Formula	Symmetry	Case	Method	Remark	Result
InSn₂ intermetallic	I4/mmm	(001)-oriented surface, 14.7 Å thick layer	TM	doubtful: the cell isn't fully relaxed	specific surface energy 0.55 J/m²
La₃BiO₇ (lanthanum bismuth oxide)	Cmcm	calcium substitutional on lanthanum (CaLa) (7-fold site), sublattice concentration 1/12	HSEsol	-	calculated maximum bandgap in the neighbourhood of the Fermi energy 1.546 eV; calculated energy gap between occupied and unoccupied states 1.546 eV; net spin magnetisation per cell 1 Bohr magnetons; largest local magnetic moment (spin contribution) 0.811 Bohr magnetons
ScTi3In3	P63/m	-	SG4	doubtful: it includes the strain energy of another functional's geometry	formation energy from the elements -0.23 eV/atom
La2IrAg	R-3m	(11-20) surface, 4.2 Å film	HSE06	-	E_vac − EF 2.99 eV
(100)-oriented YNbAsO surface	P4/nmm	5.9 Å thick layer	HISS	-	mean density of states in a window of roughly ±0.2 eV centred on EF 0.412 states/eV per atom
In₆N₃PAs₂	Cm	neutral phosphorus-on-nitrogen antisite (PN) (site 1 of 3), 36-atom supercell	TM	-	calculated energy gap between occupied and unoccupied states 0.000 eV
La₂Zn₂In intermetallic	P4/mbm	-	r²SCAN+D3(BJ)+SOC	-	mean density of states in a window of roughly ±0.4 eV centred on EF 0.760 states/eV per atom
Ba₃Sc₂Bi₄ intermetallic	C2/m	(110)-oriented surface, 13.8 Å thick layer	r2SCAN	-	calculated E_gap 0.72 eV
Fe2IrRh6	C2/m	(001) surface, 12.9 Å film	r²SCAN+rVV10	-	total magnetic moment per atom 0.95 μ_B/atom
TiTaCo₃Cu intermetallic	R3m	neutral titanium-on-tantalum antisite (TiTa), relative to the pure elements, supercell of 24 atoms	PBEsol	-	formation enthalpy -0.22 eV
Zn2AlNO2	Cmc21	-	r²SCAN0	-	calculated maximum bandgap in the neighbourhood of the Fermi energy 4.324 eV; calculated energy gap between occupied and unoccupied states 4.324 eV
Mg₃Pd₁₂Ga intermetallic	P4/mmm	neutral nitrogen interstitial (Nᵢ), 32-atom supercell	rev-vdW-DF2	-	mean density of states in a window of roughly ±0.4 eV centred on EF 0.757 states/eV per atom
AlICl₆	P2₁	tellurium substitutional on chlorine (TeCl) (site 6 of 6), sublattice concentration 1/24	rVV10	-	net spin magnetisation per cell 1 Bohr magnetons; largest local magnetic moment (spin contribution) 0.447 Bohr magnetons
H₂CoO₂	P3̄m1	-	LDA	-	mean density of states in a window of roughly ±0.2 eV centred on EF 0.903 states/eV per atom; spin polarization P close to the Fermi level -99.94 %; largest local magnetic moment (spin contribution) 2.552 Bohr magnetons
In2Al	C2/c	(001) surface, 13.3 Å film	HSE06	doubtful: it includes the strain energy of another functional's geometry	specific surface energy 0.52 J/m²
Ba3Mg2	P4/mmm	(110) surface, 12.1 Å film	HSE06	-	mean density of states in a window of roughly ±0.2 eV centred on EF 0.985 states/eV per atom
La₂Pt₃AgGe₄ (lanthanum platinum silver germanide)	C222	zinc substitutional on germanium (ZnGe) (site 3 of 3), sublattice concentration 1/12	optB88-vdW	-	mean density of states in a window of roughly ±0.4 eV centred on EF 0.472 states/eV per atom
Sc₆Zr₂O (scandium zirconium oxide)	C2/m	(100)-oriented surface, 17.4 Å thick layer	PBEsol	-	E_vac − EF 3.40 eV
In₇P₃As₃Sb	Imm2	sulfur substitutional on phosphorus (SP) (site 2 of 3), sublattice concentration 1/6	r²SCAN+SOC	doubtful: it includes the strain energy of another functional's geometry	substitution energy E_sub 0.11 eV
Ga₄Al₄N₇P	Pm	neutral aluminum-on-gallium antisite (AlGa) (site 4 of 4), 32-atom supercell	PBEsol0	-	calculated maximum bandgap in the neighbourhood of the Fermi energy 1.446 eV; calculated energy gap between occupied and unoccupied states 1.446 eV
Cs₂KIrF₆ (cesium potassium iridium fluoride)	Fm3̄m	-	PBEsol	-	mean atomic volume 18.5 Å³/atom
Co4W2Si3Ge	Amm2	-	SevenNet-l3i5 (machine-learned potential)	-	formation energy from the elements -0.11 eV/atom
Cs₂LiAlCl₆ (cesium lithium aluminum chloride)	Fm3̄m	lead substitutional on aluminum (PbAl), sublattice concentration 1/4	PBEsol	-	net spin magnetisation per cell 0.982 Bohr magnetons; largest local magnetic moment (spin contribution) 0.201 Bohr magnetons
CrAl intermetallic	Pnma	-	PBEsol	doubtful	largest local magnetic moment (spin contribution) 0.538 Bohr magnetons